Simulation summary

compound  method  stable charge state at midgap Fermi level [e]
interstitial Mo inside the layer in free-standing monolayer 2H-WS2  r²SCAN+rVV10  0.00